Crystal	Theory	Remark	Atomic adsorption energy with respect to the isolated atom, once incorporated into or reconstructing the surface [eV]
a single Pt adatom on Cu(110) under 3% of biaxial tension	r2SCAN+rVV10	this method missed its lab check on metal adatoms; one such structure, met by chance	-6.220
a single Hf adatom at an A step (with a square microfacet) of Pt(111)	DFT (PBEsol)	the same calculation in r2SCAN+rVV10 missed its lab check on metal adatoms; one such structure, met by chance	-10.328
a single W adatom on Al(111) with Pb in a quarter of its top layer	r2SCAN+rVV10	this method missed its lab check on metal adatoms; the added element's arrangement is assumed; one such structure, met by chance	-7.781
a single Ni adatom on Ag(110)	r2SCAN+rVV10	this method missed its lab check on metal adatoms; one such structure, met by chance	-3.423